Within GGA-PBEsol, a neutral Ta monovacancy (14-fold site) in tetragonal Ta8Pt (space group I4/mmm) (supercell of 27 atoms) is found to have a density of states N(E) averaged over approximately EF ± 0.4 eV of 0.826 states/eV per atom. A neutral Sc-on-Bi antisite defect in cubic Ba4ScBi3O12 (space group Im-3m) (supercell of 40 atoms) was studied in HSE06 hybrid DFT, where its density of states N(E) averaged over approximately EF ± 0.4 eV equals 0.031 states/eV per atom. Within HISS, cubic K2HfTaO6 (space group Fm-3m) is found to have a density of states N(E) averaged over approximately EF ± 0.4 eV of 0.391 states/eV per atom. Within GGA-PBEsol, a Zn atom occupying a Fe lattice site in trigonal Sr3Fe2GaO9 (space group P-3m1) (1 in every 6 substituted) is found to have a density of states N(E) averaged over approximately EF ± 0.4 eV of 0.201 states/eV per atom, a spin polarization around the Fermi energy of -30.46 %, a total spin magnetic moment of the cell of 15.02 μ_B and a maximum atom-resolved spin moment of 2.240 μ_B. Within GGA-PBEsol, Cd substituting for Si in ThSi2-type YSi2 (space group I41/amd) (1 in 20) is found to have a density of states N(E) averaged over approximately EF ± 0.4 eV of 0.410 states/eV per atom. A Sb atom occupying a Ge lattice site in cubic V4GeSe8 (space group F-43m) (1 in every 4 substituted) was studied in r2SCAN meta-GGA, where its density of states N(E) averaged over approximately EF ± 0.4 eV equals 0.356 states/eV per atom, its spin polarization around the Fermi energy equals 72.35 %, its total spin magnetic moment of the cell equals 29 μ_B and its maximum atom-resolved spin moment equals 1.926 μ_B. A neutral Pd monovacancy in tetragonal Ca2Pt3PdAl4 (space group P-4m2) (supercell of 40 atoms) was studied in AM05, where its density of states N(E) averaged over approximately EF ± 0.4 eV equals 0.454 states/eV per atom. Within HSE06 hybrid DFT, D019 WCo3 is found to have a density of states N(E) averaged over approximately EF ± 0.4 eV of 0.354 states/eV per atom, a spin polarization around the Fermi energy of 14.06 % and a maximum atom-resolved spin moment of 1.188 μ_B. Within GGA-PBEsol, a Ta atom occupying a vanadium lattice site (6-fold site) in monoclinic Ti2V3C4 (space group C2/m) (1 in every 9 substituted) is found to have a density of states N(E) averaged over approximately EF ± 0.4 eV of 0.424 states/eV per atom. orthorhombic TiSb4 (space group Cmmm) was studied in vdW-DF-cx, where its density of states N(E) averaged over approximately EF ± 0.4 eV equals 0.740 states/eV per atom. An Ag atom occupying a Pt lattice site in hexagonal CaPtP (space group P-6m2) (Ag doping level: 25%) was studied in rev-vdW-DF2, where its density of states N(E) averaged over approximately EF ± 0.4 eV equals 0.357 states/eV per atom. A neutral Ni monovacancy in cubic NbNiCuAl (space group F-43m) (supercell of 32 atoms) was studied in r2SCAN+rVV10, where its density of states N(E) averaged over approximately EF ± 0.4 eV equals 0.503 states/eV per atom. Within r2SCAN+SOC, a neutral Au-on-Zr antisite defect in Heusler ZrAu2In (space group Fm-3m) (supercell of 32 atoms) is found to have a density of states N(E) averaged over approximately EF ± 0.4 eV of 0.358 states/eV per atom. Within GGA-PBEsol, monoclinic LaCu3P2 (space group C2/m) is found to have a density of states N(E) averaged over approximately EF ± 0.4 eV of 0.252 states/eV per atom, a Voigt–Reuss–Hill shear modulus of 44.70 GPa, a VRH-averaged elastic modulus E of 116.7 GPa, a VRH Poisson's ratio of 0.306, a longitudinal wave velocity of the polycrystalline aggregate of 4.811 km s⁻¹ and a polycrystalline shear wave velocity of 2.545 km s⁻¹. SrTiPt2Al (space group I-4m2) was studied in r2SCAN+D3(BJ), where its density of states N(E) averaged over approximately EF ± 0.4 eV equals 0.854 states/eV per atom. D1a TiCu4 was studied in GGA-PBEsol (remark: doubtful: it relaxed to a cell whose proportions differ from the given one's by over 8%), where its density of states N(E) averaged over approximately EF ± 0.4 eV equals 0.566 states/eV per atom.